- Ru3Ir5P4 (P-43m, cubic): r²SCAN magnetization M 0.00 Bohr magnetons per atom
- CaBiO2I (Cmcm, orthorhombic): r²SCAN magnetization M 0.00 Bohr magnetons per atom
- Ba2RhIrSb2 (P-4m2, tetragonal): r2SCAN+rVV10 (remark: the magnetic order is undecided) magnetization M 0.12 Bohr magnetons per atom
- ThZn2 (P6/mmm, hexagonal): PBE magnetization M 0.00 Bohr magnetons per atom
- NaGe2N3 (Cmc21, orthorhombic): r²SCAN magnetization M 0.00 Bohr magnetons per atom
- Ba3WN4 (Pbca): r²SCAN magnetization M 0.00 Bohr magnetons per atom
- ScHfV2Si2 (I4mm): r²SCAN magnetization M 0.00 Bohr magnetons per atom
- CaIn2S4 (P-3m1, trigonal): r2SCAN+rVV10 magnetization M 0.00 Bohr magnetons per atom
- Ba2AgGe2 (Cmcm, orthorhombic): PBE magnetization M 0.00 Bohr magnetons per atom
- CsPt5GaTe2 (P4/mmm, tetragonal): r2SCAN+rVV10 magnetization M 0.00 Bohr magnetons per atom
- LaOsGe2 (P21/m, monoclinic): r²SCAN magnetization M 0.00 Bohr magnetons per atom
- Er2MgCu2 (P4/mbm, tetragonal): r²SCAN (remark: 4f moments left out) magnetization M 0.00 Bohr magnetons per atom
- orthorhombic Bi2Se3 (Pnma): r2SCAN+rVV10 magnetization M 0.00 Bohr magnetons per atom
- BaYPb (Pnma, orthorhombic): PBE magnetization M 0.32 Bohr magnetons per atom
- SrAlH4Cl (P3m1, trigonal): r²SCAN magnetization M 0.00 Bohr magnetons per atom
- ZrPd (P4/nmm, tetragonal): r²SCAN magnetization M 0.00 Bohr magnetons per atom